Calculated properties

r2SCAN+rVV10 run on BaSr2PbTe4 [Pmmm] finished: density ρ = 5.63 g/cm^3, energy above the lowest-energy combination of other phases = 22 meV atom⁻¹, crystal binding energy relative to isolated atoms = 4.05 eV/atom
HSE06 run on Ag2MgGeTe4 [I-42m] finished: theoretical lowest direct bandgap = 0.82 eV, density ρ = 5.32 g/cm^3, energy above the lowest-energy combination of other phases = 8 meV atom⁻¹